[rVV10] InGaTe₂S (Cm): formation energy = -0.35 eV atom⁻¹
[LDA] HgZn₂Sn₂Te₅ (Imm2): cell volume per atom = 26.3 A^3/atom
[PBEsol] HfPd₂Au (I4/mmm): cell volume per atom = 16.1 A^3/atom
[r2SCAN] ordered SnSe₀.₅S₁.₅ (R3̄m), -2.4% equibiaxial strain in (0001): perpendicular strain ε_⊥ along the (0001) normal = 1.015 %
[v2-sregTM] BaIrF6 (R-3m): electronic DOS in a window of about ±0.2 eV centered on the Fermi energy = 0.773 states/eV per atom, near-E_F spin polarization = -99.34 %, largest local magnetic moment (spin contribution) = 0.707 μ_B
[PBEsol] In₂AlP₂As (I4̄m2), at 2 gigapascals: cell volume per atom = 23.8 A^3/atom
[SG4] ordered K₁.₅Na₀.₅Te₂O₅ (Pm): hole effective mass m_h* harmonically averaged over directions = 2.686 mₑ
[HSE06+D3(BJ)] rhombohedral Bi₂Se₃, uniaxial ε_[0001] = -4.5%, ε_⊥ = 0: calculated electronic band gap = 0.34 eV [measured: unstrained Bi2Se3 (tetradymite, R-3m): band gap 0.27 eV (298 K)]
[HSE06] Li₂In (I4/mmm) (remark: doubtful: it includes the strain energy of another functional's geometry): formation energy = -0.31 eV atom⁻¹
[HSEsol+SOC] LaScN₂ (Cmmm): calculated minimum direct band gap = 0.170 eV
[PBEsol] Cs₂SrZn₂Se₃S (Cm): shear modulus (VRH average) = 15.42 GPa, VRH Young's modulus = 38.07 GPa, maximum phonon frequency at Γ (simulation cell) = 249.0 1/cm, enthalpy of mixing ΔH_mix from the C2/m end members Cs₂SrZn₂Se₄ and Cs₂SrZn₂S₄ = 8.577 meV/atom, Poisson's ratio from the Hill-averaged bulk and shear moduli = 0.234, polycrystalline P-wave velocity = 3.065 km s⁻¹
[PBEsol] SrSnSO6 (P312): formation energy = -1.72 eV atom⁻¹